Crystal; Case; Theory; Remark; Result
amorphous form of InGaZnO4; "O atom (of a hydroxyl; neighbours Ga at 1.93 Å (which has 4 O), Ga at 1.95 Å (5 O); H at 0.978 Å; 0.98 Å from the defect) at interstitial H (charge +1; as a hydroxyl; nearest metals Ga at 2.4 Å, Ga at 2.5 Å, Zn at 2.7 Å, Ga at 3.0 Å and Ga at 3.1 Å)"; r²SCAN; "such values missed their lab check; a learned potential made the glass"; "¹⁷O C_Q 6.39 MHz; electric field gradient asymmetry parameter 0.79"
a-In–Ga–Zn–O with cation ratio In:Ga:Zn = 4:2:3; "O atom (bonded to 2 In and 1 Ga; 3.76 Å from the defect) at an O vacancy holding one H (charge -1; as H on metal; the missing O was bonded to 1 In, 1 Ga and 1 Zn; nearest metals Zn at 1.8 Å, In at 1.8 Å, In at 2.8 Å, In at 2.9 Å and Ga at 3.1 Å)"; LAK on r2SCAN geometries; "such values missed their lab check; a learned potential made the glass; metals trap two of the electrons, and in HSE06 such forms are almost never as stable as charge +1"; ¹⁷O C_Q 5.77 MHz
a-In–Ga–Zn–O with cation ratio In:Ga:Zn = 2:2:1; O atom (bonded to 2 In and 2 Zn at 1.96 to 2.24 Å), quenched structure 8, no defects; r2SCAN with semicore states; "such values missed their lab check; a learned potential made the glass"; ¹⁷O C_Q 2.80 MHz
a-In–Ga–Zn–O with cation ratio In:Ga:Zn = 5:1:6; "O atom (bonded to 2 In, 1 Ga and 1 Zn; 2.85 Å from the defect) at interstitial H (charge -1; as H on metal; nearest metals Zn at 1.7 Å, In at 2.0 Å, In at 2.6 Å, Zn at 3.0 Å and Ga at 3.1 Å)"; LAK on r2SCAN geometries; "such values missed their lab check; a learned potential made the glass; usually not the lowest form at this charge"; ¹⁷O C_Q -2.53 MHz
amorphous form of Ga2O3; "O atom (bonded to 3 Ga; 2.59 Å from the defect) at an O vacancy holding two H (charge 0; as two H on metals; the missing O was bonded to 4 Ga; nearest metals Ga at 1.8 Å, Ga at 2.1 Å, Ga at 2.2 Å, Ga at 2.3 Å and Ga at 3.2 Å)"; LAK on r2SCAN geometries; "such values missed their lab check; a learned potential made the glass"; ¹⁷O C_Q 4.48 MHz
a-In–Ga–Zn–O with cation ratio In:Ga:Zn = 2:1:2; O atom (bonded to 3 In and 1 Zn at 1.89 to 2.29 Å), quenched structure 1, no defects; r²SCAN; "such values missed their lab check; a learned potential made the glass; the sign means little, as η is near 1"; "¹⁷O C_Q 1.32 MHz; electric field gradient asymmetry parameter 1"
amorphous In-Ga mixed oxide with a molar In-to-Ga ratio of 1:1; "O atom (bonded to 1 In and 2 Ga; 2.07 Å from the defect) at interstitial H (charge -1; as a hydroxyl; nearest metals In at 2.6 Å, In at 2.7 Å, Ga at 2.8 Å, In at 2.8 Å and In at 3.0 Å)"; r²SCAN; "such values missed their lab check; a learned potential made the glass; the structure isn't a minimum in HSE06; metals trap two of the electrons, and in HSE06 such forms are almost never as stable as charge +1; includes a lasting rearrangement of the glass"; "¹⁷O C_Q 4.96 MHz; electric field gradient asymmetry parameter 0.60"
amorphous Ga-Zn mixed oxide with a molar Ga-to-Zn ratio of 1:2; "O atom (bonded to 1 Ga and 2 Zn; 3.15 Å from the defect) at interstitial H (charge -1; as a hydroxyl; nearest metals Ga at 2.3 Å, Ga at 2.5 Å, Ga at 2.6 Å, Zn at 3.1 Å and Zn at 3.1 Å)"; HSE06 on r2SCAN geometries; "such values missed their lab check; a learned potential made the glass; metals trap two of the electrons, and in HSE06 such forms are almost never as stable as charge +1"; ¹⁷O C_Q 4.82 MHz
amorphous In-Ga-Zn oxide (In:Ga:Zn = 1:3:2); "O atom (bonded to 2 Ga and 1 Zn; 2.98 Å from the defect) at an O vacancy (charge 0; the missing O was bonded to 3 Ga; nearest metals Ga at 1.4 Å, Ga at 1.7 Å, Ga at 1.9 Å, Zn at 3.5 Å and Zn at 3.5 Å)"; r²SCAN; "such values missed their lab check; a learned potential made the glass"; "¹⁷O C_Q 5.47 MHz; electric field gradient asymmetry parameter 0.77"
amorphous In-Ga-Zn oxide (In:Ga:Zn = 3:1:2); "O atom (bonded to 2 In, 1 Ga and 1 Zn; 2.88 Å from the defect) at interstitial H (charge -1; as H on metal; nearest metals In at 1.8 Å, Zn at 1.8 Å, In at 2.8 Å, Zn at 2.8 Å and Zn at 3.0 Å)"; r²SCAN; "such values missed their lab check; a learned potential made the glass; usually not the lowest form at this charge; includes a lasting rearrangement of the glass"; "¹⁷O C_Q 3.46 MHz; electric field gradient asymmetry parameter 0.60"
amorphous In-Ga-Zn oxide (In:Ga:Zn = 4:1:1); "O atom (bonded to 3 In and 1 Zn; 3.80 Å from the defect) at an O vacancy holding one H (charge +1; as H on metal; the missing O was bonded to 3 In and 1 Zn; nearest metals Zn at 1.9 Å, In at 2.1 Å, In at 2.2 Å, In at 2.4 Å and In at 3.6 Å)"; r²SCAN; "such values missed their lab check; a learned potential made the glass"; "¹⁷O C_Q -2.64 MHz; electric field gradient asymmetry parameter 0.84"
amorphous In-Zn mixed oxide with a molar In-to-Zn ratio of 2:1; "O atom (bonded to 1 In and 3 Zn; 2.94 Å from the defect) at an O vacancy holding two H (charge +2; as one H on metal and a hydroxyl; the missing O was bonded to 2 In and 2 Zn; nearest metals In at 2.0 Å, Zn at 2.1 Å, In at 2.7 Å, Zn at 3.3 Å and Zn at 3.4 Å)"; LAK on r2SCAN geometries; "such values missed their lab check; a learned potential made the glass"; ¹⁷O C_Q -0.40 MHz
amorphous In-Ga-Zn oxide (In:Ga:Zn = 5:1:3); "O atom (bonded to 3 In and 2 Zn; to 2 In and 2 Zn without the defect; 2.80 Å from the defect) at an O vacancy holding one H (charge +1; as H on metal; the missing O was bonded to 3 In and 1 Zn; nearest metals Zn at 1.6 Å, In at 2.1 Å, In at 2.6 Å, Zn at 3.0 Å and In at 3.0 Å)"; LAK on r2SCAN geometries; "such values missed their lab check; a learned potential made the glass"; ¹⁷O C_Q -1.57 MHz
amorphous In-Zn mixed oxide with a molar In-to-Zn ratio of 1:3; "O atom (bonded to 2 In and 2 Zn; 3.13 Å from the defect) at interstitial H (charge -1; as H on metal; nearest metals Zn at 1.8 Å, Zn at 1.9 Å, In at 2.1 Å, Zn at 2.9 Å and Zn at 3.0 Å)"; HSE06 on r2SCAN geometries; "such values missed their lab check; a learned potential made the glass; usually not the lowest form at this charge"; ¹⁷O C_Q -1.49 MHz